First-principles data

Calculations on PtPb4 [Ccce] with PBEsol yield a K0 of 53 GPa.
Calculations on TaNbRu2 [P4/mmm] with MACE-MPA-0 (machine-learned potential) yield a K0 of 202 GPa.
Calculations on fcc Pt with revPBE yield a K0 of 239 GPa. Experimentally, it has a bulk modulus of 278.3 GPa (300 K).
With SevenNet-l3i5 (machine-learned potential), we obtain for Fe₂PtNi [No. 47] (remark: doubtful: it relaxed to a cell whose proportions differ from the given one's by over 8%) a K0 of 169 GPa.